CaZn2SeO6 (R3); DFT (PBEsol); elastic constant C33 200.0 GPa; elastic constant C44 55.87 GPa; Poisson's ratio (Hill average) 0.327; longitudinal speed of sound in a polycrystal 6.518 km/s; transverse speed of sound in a polycrystal 3.304 km/s; elastic Debye temperature 496.0 K
Sc3Cu2Sn3 (P-62m); DFT (PBEsol); elastic constant C33 102.2 GPa; elastic constant C44 69.79 GPa; Poisson's ratio (Hill average) 0.243; longitudinal speed of sound in a polycrystal 4.619 km/s; transverse speed of sound in a polycrystal 2.691 km/s; elastic Debye temperature 330.7 K
HgSn4Se5 (I4/m); DFT (PBEsol); elastic constant C33 128.2 GPa; elastic constant C44 12.06 GPa; Poisson's ratio (Hill average) 0.346; longitudinal speed of sound in a polycrystal 3.446 km/s; transverse speed of sound in a polycrystal 1.671 km/s; elastic Debye temperature 189.8 K
Sb4Se4Br3Cl (P3m1); rVV10; elastic constant C33 32.63 GPa; elastic constant C44 11.90 GPa; highest zone-centre vibration of the computed cell 202.2 cm⁻¹; energy of mixing from SbSeCl and SbSeBr in the P3m1 structure 1.278 meV/atom; Poisson's ratio (Hill average) 0.281
KLaTe2 (R-3m); optB88-vdW; elastic constant C33 37.69 GPa; elastic constant C44 19.47 GPa; Poisson's ratio (Hill average) 0.241; longitudinal speed of sound in a polycrystal 3.273 km/s; transverse speed of sound in a polycrystal 1.912 km/s; elastic Debye temperature 186.2 K
V4SnO2Se (P-6m2); DFT (PBEsol); elastic constant C33 297.4 GPa; elastic constant C44 63.41 GPa; Poisson's ratio (Hill average) 0.368; longitudinal speed of sound in a polycrystal 5.670 km/s; transverse speed of sound in a polycrystal 2.591 km/s; elastic Debye temperature 372.3 K
Ta4Mo3 (P6/mmm); DFT (PBEsol); elastic constant C33 376.8 GPa; elastic constant C44 42.09 GPa; highest zone-centre vibration of the computed cell 327.3 cm⁻¹; Poisson's ratio (Hill average) 0.377; longitudinal speed of sound in a polycrystal 4.735 km/s; transverse speed of sound in a polycrystal 2.106 km/s
La4Pd3O8 (I4/mmm); DFT (PBEsol); elastic constant C33 195.9 GPa; elastic constant C44 8.98 GPa; Poisson's ratio (Hill average) 0.380
Gd2B (R-3m); DFT (PBEsol); elastic constant C33 41.96 GPa; elastic constant C44 14.86 GPa; largest spin moment on one atom 7.089 μB
Sc2Cu2C (R-3m); DFT (PBEsol); elastic constant C33 141.7 GPa; elastic constant C44 48.99 GPa; Drude plasma energy (mean over directions) 3.723 eV; Drude plasma energy (in the basal plane) 4.026 eV; Drude plasma energy (along c) 3.026 eV; resistivity times mean free path, ρλ (mean over directions) 16.69 10⁻¹⁶ Ω m²
CaSc2Au3 (P4/mmm); DFT (PBEsol); elastic constant C33 140.9 GPa; elastic constant C44 35.08 GPa; Poisson's ratio (Hill average) 0.326; longitudinal speed of sound in a polycrystal 3.735 km/s; transverse speed of sound in a polycrystal 1.899 km/s; elastic Debye temperature 232.8 K
Y4InZn (P4/mmm); DFT (PBEsol); elastic constant C33 73.44 GPa; elastic constant C44 48.77 GPa; Poisson's ratio (Hill average) 0.262; longitudinal speed of sound in a polycrystal 4.091 km/s; transverse speed of sound in a polycrystal 2.322 km/s; elastic Debye temperature 258.1 K